Simulation summary

LuScF6 (Fm-3m) was studied in DFT-r2SCAN, where its highest hole effective mass in any crystal direction equals 10.98 m0, its hole DOS mass equals 28.86 m0, its vertical energy spacing from the valence band edge to the next band below equals 0.00 eV and its closest approach in energy of the top valence band to the next lower band around the VBM equals 0.00 eV.
Within DFT-r2SCAN, tetragonal ThP2 (P4/nmm) is found to have a mean atomic volume of 22 A^3/atom.
Li2MnNiP2 (P4/nmm) was studied in DFT-r2SCAN, where its mean atomic volume equals 15 A^3/atom.
Within DFT-r2SCAN, Sc2PtSi (Fm-3m) is found to have a formation energy of -0.9 eV/atom.